DFT-PBEsol run on Ta3VC4 in Pm-3m, on the lattice of Hf3VC4 finished: polycrystalline shear wave velocity = 4.009 km s⁻¹, Debye temperature Θ_D from the average sound velocity = 581.7 K
DFT-PBEsol run on Ru3Cu in Pmm2 finished: polycrystalline shear wave velocity = 3.203 km s⁻¹, Debye temperature Θ_D from the average sound velocity = 454.5 K
DFT-PBEsol run on KMnSb in P4/nmm finished: polycrystalline shear wave velocity = 1.952 km s⁻¹, Debye temperature Θ_D from the average sound velocity = 214.1 K
DFT-PBE run on VWC2 in P-6m2 finished: polycrystalline shear wave velocity = 3.332 km s⁻¹, Debye temperature Θ_D from the average sound velocity = 493.7 K
DFT-PBEsol run on Ca3SnSe4 in Pmmm finished: polycrystalline shear wave velocity = 2.646 km s⁻¹, Debye temperature Θ_D from the average sound velocity = 296.0 K
DFT-PBEsol run on Mg3ZnO4 in Cmmm finished: polycrystalline shear wave velocity = 4.876 km s⁻¹, Debye temperature Θ_D from the average sound velocity = 761.5 K
DFT (LDA) run on HfS2 in I-42d finished: polycrystalline shear wave velocity = 1.272 km s⁻¹, Debye temperature Θ_D from the average sound velocity = 144.3 K
DFT-PBE run on Al3PAs2 in I-4m2 finished: polycrystalline shear wave velocity = 3.626 km s⁻¹, Debye temperature Θ_D from the average sound velocity = 424.1 K